DFT results

When a free-standing 1.11 nm thick (0001) film of MoP [P-6m2] (7 atomic layers, both faces Mo-terminated, with 5.5 O atoms/nm² adsorbed in an ordered layer on the top face, 300 K, current along [11-20], by projection on atomic spheres) is calculated with r2SCAN, the proportion of the total ballistic conductance G_bal in atomic plane 6 from the top (a plane of phosphorus) is 0.9 % and the proportion of the total ballistic conductance G_bal in atomic plane 7 from the top (a plane of molybdenum) is 26.9 %. We ran r2SCAN on an isolated 1.13 nm thick (110) slab of cubic CoSi2 [#225] (6 atomic planes, ordered array of 5 F adatoms per nm² on the upper surface, at 300 K, current flow in the [1-10] direction, resolved by projecting onto atom-centered spheres) and found that its ballistic conductance fraction on the F adatoms is 0.8 %, its ballistic conductance projected onto layer 1 from the top (Co + Si), normalized to the total is 18.4 %, its ballistic conductance projected onto layer 2 from the top (Co + Si), normalized to the total is 14.8 %, its ballistic conductance projected onto layer 3 from the top (Co + Si), normalized to the total is 14.4 %, its ballistic conductance projected onto layer 4 from the top (Co + Si), normalized to the total is 14.9 % and its ballistic conductance projected onto layer 5 from the top (Co + Si), normalized to the total is 14.4 %. When an isolated 1.1 nm thick (100) slab of cubic CoSi [#198] (20-atomic-layer slab, both surfaces Co/Si-terminated and cut 1.32 Å above the next Co/Si layer, T = 300 K, transport along the lower-conductance in-plane <100> direction, projected onto atomic spheres) is calculated with r2SCAN (remark: magnetic here, unlike the bulk, perhaps spuriously; functionals differ widely on its moments), the proportion of the total ballistic conductance G_bal in atomic plane 19 from the top (a plane of cobalt) is 11.5 % and the proportion of the total ballistic conductance G_bal in atomic plane 20 from the top (a plane of silicon) is 1.7 %.